DFT results

r2SCAN+rVV10 gives rhombohedral Sr3MgAs6O18I2 (space group R3, rhombohedral) an elastic shear modulus of 34 GPa and a Young's modulus E of 85 GPa.
r²SCAN gives orthorhombic Mg3ScN3 (space group Ima2, orthorhombic) an enthalpy of formation of -1.18 eV per atom.